Calculated properties

Q: What does DFT-r2SCAN give for an H atom (neighbours Zn at 1.63 Å (which has 3 O), In at 1.87 Å (5 O); nearest O at 2.48 and 2.49 Å) at interstitial H (charge -1; as H on metal; nearest metals Zn at 1.6 Å, In at 1.9 Å, Ga at 2.5 Å, Ga at 3.0 Å and Ga at 3.4 Å) in amorphous mixed oxide of indium, gallium and zinc in the atomic proportions 1:1:2 (remark: such values missed their lab check, which had only other elements; a learned potential made the glass; usually not the lowest form at this charge; includes a lasting rearrangement of the glass)?
A: The electric quadrupole coupling constant C_Q of the ²H nucleus is 0.071 MHz and the η (EFG) is 0.25.

Q: What does rev-vdW-DF2//r2SCAN+rVV10 give for the reaction AlCl3* + PEt3(g) → AlCl3(PEt3)* at a top Al atom (originally bonded to 3 O) on bare α-Al2O3(0001) (1.37 nm² cell) (remark: not checked against measurements; a state may be metastable)?
A: The energy change on ligand uptake is 0.98 eV.

Task: estimate the HSE06 on r2SCAN geometries result for an O atom (bonded to 3 In; 3.59 Å from the defect) at an O vacancy holding two H (charge +2; as one H on metal and a hydroxyl; the missing O was bonded to 1 In, 2 Ga and 1 Zn; nearest metals Ga at 1.7 Å, Zn at 2.0 Å, In at 2.2 Å, Ga at 2.9 Å and In at 3.8 Å) in amorphous mixed oxide of indium, gallium and zinc in the atomic proportions 2:1:1 (remark: such values missed their lab check; a learned potential made the glass).
Answer: electric quadrupole coupling constant C_Q of the O-17 nucleus 5.80 MHz

Task: estimate the r2SCAN+rVV10 result for the etch step (*O)2SiF2 + Cl(g) → (*O)SiClF2 + *O• (Cl• breaking the Si-O back bond, from the Si side; once the site has reacted with 1 HF) on α-cristobalite SiO2(101) with 4.9 F per nm² (1.63 nm² cell) (remark: without the halogen atom's spin-orbit coupling).
Answer: ZPVE correction to the saddle-point energy relative to isolated reactants -0.04 eV, ZPE correction to the adsorption energy before reaction 0.01 eV and ZPE(product) − ZPE(separated reactants) -0.02 eV

Q: What does G0W0@ωB97X-D3(BJ)//ωB97X-D3(BJ) give for gaseous GeF3I (name: trifluoroiodogermane)?
A: The negative of the energy of occupied level 1 relative to vacuum, counted from the highest, degenerate levels grouped is 11.4 eV, the negative of the energy of occupied level 2 relative to vacuum, counted from the highest, degenerate levels grouped is 13.5 eV, the negative of the energy of occupied level 3 relative to vacuum, counted from the highest, degenerate levels grouped is 15.5 eV, the negative of the energy of occupied level 4 relative to vacuum, counted from the highest, degenerate levels grouped is 16.0 eV, the negative of the energy of occupied level 5 relative to vacuum, counted from the highest, degenerate levels grouped is 16.8 eV and the negative of the energy of occupied level 6 relative to vacuum, counted from the highest, degenerate levels grouped is 17.4 eV.

Task: estimate the r2SCAN+rVV10//rev-vdW-DF2 result for solid Cd(diglyme)(hfac)2 (molecular crystal in the P-1 structure, primitive cell of 4 formula units) (remark: the same calculation in rev-vdW-DF2 missed its lab check on differences between like compounds).
Answer: sublimation energy at 0 K without ZPE 160.2 kJ/mol and solid-to-gas enthalpy change at 298 K 154.1 kJ/mol

Q: What does ωB97X-D3(BJ) give for the activated complex in the gas-phase protolytic reaction between GeCl4 and HBr that yields GeBrCl3 and HCl (on the singlet surface)?
A: The r_H–Cl (forming bond) is 1.45 Å and the forming-bond H-Cl Mayer BO is 0.59.

Q: What does DFT-r2SCAN give for VN (Fm-3m) (in shear on (111) along [11-2], other stresses relaxed) (remark: not checked against measurements; in r2SCAN the structure is unstable, or nearly so, even before it's strained; another distortion may set in much earlier; earlier instabilities weren't tested)?
A: The engineering shear strain γm corresponding to the stress maximum is 49 %.